First-principles data

B4Fe8Mn3Nd3 (space group P6/mmm) by r2SCAN meta-GGA (remark: 4f moments left out) => largest atomic magnetic moment 2.87 μB, saturation magnetic polarisation Js 1.20 T, absolute value of the spin polarization at EF 44 %, E(lowest non-FM order) − E(FM) 27 meV per magnetic atom